First-principles data

According to PBEsol, a neutral Se-on-Te antisite in In2TeSe (R-3m) (28-atom cell) has a density of states within about 0.4 eV of the Fermi level of 0.472 states/eV per atom. According to r2SCAN, a neutral N vacancy (next to 4 Hf and 2 Sc) in Sc3Hf5N8 (R-3m) (32-atom cell) has a density of states within about 0.4 eV of the Fermi level of 0.236 states/eV per atom. At the r2SCAN level, a Cl dopant on a Te site (Cl(Te)) in TiTe (Pnma, no. 62) (substitution level 1/16) shows a density of states within about 0.4 eV of the Fermi level of 0.665 states/eV per atom. At the r2SCAN level, Mo substituting for Mn in TiW2Mn (P4/nmm) (25% Mo) shows a density of states within about 0.4 eV of the Fermi level of 0.615 states/eV per atom. According to PBEsol, a neutral Mg-on-In antisite defect (Mg(In)) in Mg2La3Pt2AuIn (Amm2, no. 38) (supercell size: 36 atoms) has a density of states within about 0.4 eV of the Fermi level of 0.692 states/eV per atom. At the r2SCAN level, a Bi dopant on a Sb site (Bi(Sb)) in RhZnSb (F-43m, no. 216) (substitution level 1/8) shows a density of states within about 0.4 eV of the Fermi level of 0.520 states/eV per atom. According to r2SCAN+SOC, ScRu2P2 (I4/mmm, no. 139) has a density of states within about 0.4 eV of the Fermi level of 0.361 states/eV per atom. At the r2SCAN+SOC level, a neutral missing Sc atom (v(Sc)) (next to 4 As and 2 Se) in Sc5As4Se (I4/m, no. 87) (supercell size: 30 atoms) shows a density of states within about 0.4 eV of the Fermi level of 0.139 states/eV per atom.